First-principles data

Crystal	Symmetry	Case	Theory	Remark	Result
VCu2	I4/mmm	(100) surface, 8.8 Å film	r2SCAN+D3(BJ)-ATM	-	calculated VBM–CBM gap 0.00 eV
hexagonal Hf4ZnGeC2	P-6m2	titanium substituting for hafnium (site 2 of 2), site fraction 1/16	PET-MAD-S 1.6 (machine-learned potential)	-	substitution energy 0.11 eV
monoclinic Sn3Ge3Si5C	Cm	-	PET-OMat-S (machine-learned potential)	-	polycrystalline P-wave velocity 5.281 km/s; polycrystalline transverse sound velocity 3.072 km/s; Debye characteristic temperature from elastic data 357.9 K
tetragonal YPt5Al2	I4/mmm	(100) surface plane, 4.1 Å thick layer	HSE06	doubtful	density of states within about 0.2 eV of the Fermi energy 0.422 states/eV per atom
tetragonal Rh3CuGa4	I4/mmm	(100) surface plane, 10.1 Å thick layer	r2SCAN	-	density of states within about 0.2 eV of the Fermi energy 0.471 states/eV per atom
orthorhombic ordered Al0.25Ga0.75Sb0.5As0.5	Amm2	-	HSE06	-	calculated VBM–CBM gap 0.80 eV
trigonal Zr3Re8Al	P3m1	-	MACE-MPA-0 (machine-learned potential)	-	E_f -0.26 eV atom⁻¹
V3S4	P63/m	Bi substituting for V, 1 in 12	PBEsol	-	substitution energy 4.93 eV